* calcium cadmium oxide CaCd3O4 (P4/mmm), neutral vacant Cd site (Va_Cd) (site 2 of 2), 32-atom cell, from the pure elements: SevenNet-l3i5 (machine-learned potential) formation energy 3.27 eV
* indium aluminum telluride InAlTe3 (Cc), (010) slab, 12.9 Å film: GGA-PBEsol electron affinity 4.25 eV
* BaMn2PAs (I4mm): MACE-MPA-0 (machine-learned potential) formation energy -0.70 eV per atom
* Zr4AgZn intermetallic (P4/mmm), (101) slab, 9.4 Å film: HSE06 hybrid DFT density of states within about 0.2 eV of the Fermi level 0.763 states/eV per atom
* Sc4As3S (Cmmm): PET-OMAD-S (machine-learned potential) volume 19.2 Å³ per atom
* Ta2CrRu intermetallic (Fm-3m), Au on the Ru site (Au_Ru), 1 in 8: r2SCAN meta-GGA substitution energy 2.32 eV
* cubic Y2O3 (Ia-3): vdW-DF-cx (remark: doubtful: it includes the strain energy of another functional's geometry) formation energy -3.85 eV per atom [experimental value: formation enthalpy -1906.7 kJ/mol]
* tungsten chromium nitride W5CrN6 (P3m1), neutral W-on-Cr antisite defect (W_Cr), 48-atom cell: r2SCAN meta-GGA mean outward shift of the defect site's first shell of neighbours 0.058 Å, largest shift of a host atom 0.142 Å
* PdAu2Zn2 intermetallic (R-3m): PET-OMat-S (machine-learned potential) shear modulus (Hill average) 28.22 GPa, Young's modulus (Hill average) 78.63 GPa, elastic constant C11 196.6 GPa, elastic constant C12 114.2 GPa, elastic constant C13 92.67 GPa, elastic constant C33 139.3 GPa
* TiIrCo intermetallic (P63/mmc): GGA-PBEsol volume 12.8 Å³ per atom
* La6RhSn2 intermetallic (P31m), neutral vacant La site (Va_La) (12-fold site), 27-atom cell: HSE06 hybrid DFT density of states within about 0.4 eV of the Fermi level 0.820 states/eV per atom
* (010)-oriented Ba2CN2I2 surface (C2/m), 7.1 Å film: PET-OMAD-S (machine-learned potential) surface energy 0.24 J/m²
* L12 PdCu3 (Pm-3m), Fe on the Cu site (Fe_Cu), 1 in 24: r2SCAN meta-GGA substitution energy 0.27 eV
* TiTa2Nb6 intermetallic (C2/m), neutral vacant Ti site (Va_Ti), 36-atom cell, from the pure elements: GGA-PBEsol formation energy 2.97 eV
* tungsten molybdenum germanide WMoGe4 (P4/mmm), (110) slab, 11.7 Å film: HSEsol calculated band gap 0.00 eV
* FeOs3In12 intermetallic (Amm2): TM calculated band gap 0.28 eV